First-principles data

Compound, Space group, Functional, Result
PtSnSe, Pca21, DFT (r2SCAN), elastic tensor component C44 51.8 GPa; elastic tensor component C55 53.2 GPa; elastic tensor component C66 52.3 GPa
V4Co5As5, "I-4, #82", DFT (r2SCAN), elastic tensor component C11 282 GPa; elastic tensor component C12 118 GPa; elastic tensor component C13 127 GPa; elastic tensor component C33 282 GPa; elastic tensor component C44 96.4 GPa; elastic tensor component C66 85.7 GPa
Ca3Si2O6(OH)2·2H2O, Cc, DFT (r2SCAN), elastic tensor component C46 -4.6 GPa
MgAl2SnO6, "R3, #146", DFT (r2SCAN), elastic tensor component C15 -1.3 GPa